First-principles data

When gaseous Se(CF3)2 (name: bis(trifluoromethyl)selenium) is calculated with B2GP-PLYP-D3(BJ)//ωB97X-D3(BJ) (remark: not checked against measurements), the AIE is 10.11 eV, the adiabatic EA is 0.83 eV and the VDE (anion) is 2.74 eV.
When N-doped amorphous In-Zn-O (one N_O, In:Zn = 2:1) (O site, first-shell In at 2.13, 2.17, 2.18 and 2.24 Å in the undefected cell) is calculated with HSE06 (relaxed in HSE06) (remark: a learned potential made the glass; not checked against measurements, and a related check on crystals missed; the RPA puts such levels lower in energy; one site in one model; the glass itself moved as HSE06 relaxed it), the charge-state transition level (+/-) under the CBM is 0.18 eV.
We ran r2SCAN meta-GGA on a free-standing 1.06 nm diameter [100] nanowire of MoSi2 (space group I4/mmm) (21 atoms per repeat, as Mo7Si14) (remark: magnetic here, unlike the bulk, perhaps spuriously; functionals differ widely on its moments; its moments gain little, and may vanish with more k-points) and found that its highest atom-resolved magnetic moment is 0.76 μB, its lowest signed atom-resolved magnetic moment (positive along the largest moment) is -0.02 μB and its sum of local magnetic moments per 21-atom cell is 0.93 μB.
When the reaction O-H* + Mo(PhEt)2 → O-Mo(PhEt)(PhEt·H)* (Mo(PhEt)2 = bis(ethylbenzene)molybdenum) at a full inhibitor layer of acetic acid (bound by AcOH + OH* → C2H3O2* + H2O; 5.4 per nm²), less one molecule per cell, on amorphous Al2O3 with 7.2 OH per nm² (1.11 nm² cell, gas at 10 Pa) is calculated with transition-state theory on rev-vdW-DF2//r²SCAN+rVV10 (remark: not checked against measurements; a surface atom is drawn up, over an unknown barrier; an unconfirmed saddle; one patch of a glass that a learned potential made; the reference layer relaxed to a lower form; the slab has a lower form; with estimated vibrations), the log10 k_fwd (k_fwd in s⁻¹, adsorbed reactant) at 250 °C is -13.1.
When the gas-phase dissociation SiMe3(CF3)⁺ → SiMe2(CF3) + CH3⁺ is calculated with ωB97M-V//ωB97X-D3(BJ) (remark: not checked against measurements), the energy change on dissociation at 0 K is 4.06 eV.
We ran DFT (PBEsol) on nickel (Ni) (space group Fm-3m, No. 225) (under uniaxial tension along [110], all other stress components relaxed) and found that its total magnetisation of a 1-atom cell strained 8.5% in tension is 0.62 μB, its total magnetisation of a 1-atom cell strained 10% in tension is 0.61 μB and its total magnetisation of a 1-atom cell strained 12.5% in tension is 0.60 μB.
When an O atom (bonded to 1 Ga and 2 Zn; 3.97 Å from the defect) at an O vacancy (charge 0; the missing O was bonded to 1 In, 1 Ga and 2 Zn; nearest metals Zn at 1.8 Å, Ga at 1.9 Å, In at 2.0 Å, Zn at 2.5 Å and Zn at 3.7 Å) in a-InGaZnO4 obtained at a quenching rate of 270 K ps⁻¹ is calculated with HSE06 on r²SCAN geometries (remark: such values missed their lab check; a learned potential made the glass), the ¹⁷O quadrupolar coupling constant C_Q is 5.03 MHz.
When antimony on the aluminum site in alpha-aluminium trifluoride (space group R-3c, No. 167) (chemical potentials referenced to the elemental phases) is calculated with rev-vdW-DF2 with HSE06 band edges (remark: not checked against measurements), the defect formation enthalpy with the Fermi energy at midgap is 6.98 eV and the most stable charge state with the Fermi level at midgap is 0.00 e.